Computed values

According to HSE06 hybrid DFT, the (010) ZnVO<sub>3</sub> surface (Cmcm, No. 63) (thickness t = 15.2 Å) has a total magnetic moment per atom of 0.20 μ_B/atom.
At the HSE06 hybrid DFT level, the (100) RuCo<sub>2</sub>Ni<sub>2</sub> surface (C2/m, No. 12) (thickness t = 10.8 Å) (remark: doubtful: the cells may be in different spin or electronic states, so their differences needn't come from the stated change) shows a total magnetic moment per atom of 1.54 μ_B/atom.
At the BEEF-vdW level, the (100) Ir<sub>3</sub>Co surface (Imm2, No. 44) (thickness t = 8.1 Å) shows a total magnetic moment per atom of 0.55 μ_B/atom.
According to r2SCAN meta-GGA, the (010) TiTaO<sub>4</sub> surface (P2/c, No. 13) (thickness t = 11.3 Å) has a total magnetic moment per atom of 0.17 μ_B/atom.